formula; symmetry; case; method; remark; defect formation energy [eV]
Ni9Si2Sb; P4/mmm; neutral Sb-on-Ni antisite (site 4 of 4), 48-atom cell, from the pure elements; PET-OMat-S (machine-learned potential); -; 2.4
Al4GaRhSc; P4/mmm; neutral Rh vacancy (VRh), 28-atom supercell, elemental reference states; MS-B86bl; doubtful: it includes the strain energy of another functional's geometry; 3.5